wurtzite ZnO (space group P63mc, hexagonal), substitutional Sn impurity at the Zn site, charge +1, spin 1/2, about C3v symmetry, nucleus: Zn with 4 O at 1.95 to 2.04 Å, 3.31 Å from the atom with the most spin, mean of 3 alike by PBEsol on HSE06 geometries (remark: probably depends on the cell's size; the isotropic part lacks core polarization) => isotropic hyperfine coupling constant of ⁶⁷Zn 13.7 MHz, b(⁶⁷Zn) (hyperfine convention A∥ = a + 2b) 0.19 MHz